Computed values

Within r²SCAN+U+rVV10, the (0001) facet of K$_{3}$Mo$_{2}$Cl$_{9}$ in No. 176 is found to have a surface energy σ of 0.19 J/m2.